Calculated properties

* aqueous Si(GeH₃)(OH)₂-GeH₃ + OH⁻ reaction (Si–Ge cleavage, SiGe cluster model), 1 further explicit water, etchant at 1 mol/L, associative path: LC-ωPBE-D3(BJ)/SMD//B3LYP-D4 (remark: this method missed its lab check; with so few waters the separated reactants lie too high, so the etchant seems too reactive) reactant-complex free energy at 25 °C, referenced to the free reactants -22.7 kJ mol⁻¹, Gibbs free energy of the first transition state (Si-O bond formation and 2 H transfers) relative to the separated reactants at 25 °C 29.2 kJ mol⁻¹, ΔG for forming the first intermediate, an adduct, from the separate reactants at 25 °C -16.8 kJ mol⁻¹, free energy of the second transition state (Si–Ge bond breaking) relative to the isolated reactants at 25 °C -10.8 kJ mol⁻¹, ΔG(IM2) relative to isolated reactants (bond cleaved, new group on central atom, T = 25 °C) -50.3 kJ mol⁻¹, relative Gibbs energy of the third transition state (hydrogen transfer, 25 °C, separated reactants = 0) -37.9 kJ mol⁻¹
* amorphous Ga-Zn mixed oxide with a molar Ga-to-Zn ratio of 1:5, Ga atom (bonded to 4 O at 1.84 to 1.88 Å), defect-free, quenched sample 4: LAK on r²SCAN geometries (remark: such values missed their lab check; a learned potential made the glass) ⁷¹Ga C_Q 7.5 MHz
* bare InP(110) surface, etch step *InCl2 + Cl2(g) → *InCl2-Cl + Cl (on 1 P), where Cl is shared with In (Cl2 splitting its Cl-Cl bond; once the site has reacted with 2 Cl2), 1.47 nm² cell: RPBE//r²SCAN+rVV10 (remark: not checked against measurements; the reference surface relaxed to a lower form) product energy with respect to the separated reactants -2.14 eV
* cobalt disilicide (CoSi₂), (597) face, fluorite structure, unreconstructed, terrace ending in a whole Si-Co-Si layer, vicinal to (111), lowest-energy edge termination in PBEsol at midway chemical potentials, whose least coordinated atom is Si with 5 neighbours, with 1 more Si atom per period than the crystal and its terraces would have: DFT (PBEsol) (remark: not checked against measurements) work function Φ 5.02 eV
* clean Mo(110), band of the symmetric N-H stretch of NH2 bonded to Mo and N (one mode per cell) at the reacting site after the step N2H4 → NHNH2* + H* (N2H4 dissociates at a bond to H), 1.1 nm² cell: DFT (PBEsol) (remark: not checked against measurements; the product may have lower forms) surface-normal component of the infrared intensity per cell 1.6 km/mol
* second intermediate in the aqueous cleavage of the Hf-O bond of Hf(OSiH3)2(OH)-OSiH3 (a cluster model of a silicate of Hf) by H3PO4, 3 further explicit waters, etchant at 1 mol/L, a path on which the metal first binds the new group; at this point: with the bond whole and a new group other than water on the metal: ωB97M-V/SMD//B3LYP-D4 Wiberg bond order between the central Hf and the leaving O 0.36, central Hf atomic charge (IAO) 1.74 e, IAO charge on the leaving O -0.85 e
* Al(N(CH3)2) adsorbed on Al/Rh-terminated RhAl(110) precovered with 15.8 Al per nm², 1.01 nm² cell: rev-vdW-DF2 (remark: the surface itself rearranges) shortest bond from adsorbate Al to surface Al 2.57 Å, shortest adsorbate-to-substrate N–Al bond distance 2.02 Å, d(Al–N) in the adsorbate 2.02 Å, d(C–N) in the adsorbate 1.48 Å
* gaseous Nb(NtBu)Cl3, name: (tert-butylimido)trichloroniobium: G0W0@ωB97X-D3(BJ)//ωB97X-D3(BJ) (remark: not checked against measurements) binding energy of occupied level 13 counted down from the HOMO, degenerate levels counted once 22.8 eV, binding energy of occupied level 14 counted down from the HOMO, degenerate levels counted once 23.4 eV, binding energy of occupied level 15 counted down from the HOMO, degenerate levels counted once 24.4 eV, binding energy of occupied level 16 counted down from the HOMO, degenerate levels counted once 27.3 eV